Simulation summary

RPBE//rev-vdW-DF2 predicts that the reaction IrH(PF3)4* → IrH(PF3)3* + PF3* on Ir(111) precovered with 5.6 NH per nm² (1.61 nm² cell) (remark: the layer has a lower arrangement that the search missed; the barrier may be too high, as the path starts above the reactants' lowest state; the layer rearranges into a higher form than its reference, and a lower one may exist; the search may have missed a lower arrangement of the layer; a lower path, on which other bonds change too, may exist; only an estimate, as no saddle converged) has a TS energy vs. gas-phase reactant of 2.29 eV. rev-vdW-DF2 on r2SCAN+rVV10 geometries gives lone cadmium adatom on suspended monolayer 1H-MoTe2 with one oxygen dopant replacing an Te atom of the upper face (remark: not checked against measurements) a through-sheet diffusion barrier from above, starting at the landing site of 3.33 eV and a through-layer migration barrier for an atom landing on the lower face, relative to its landing site of 3.08 eV.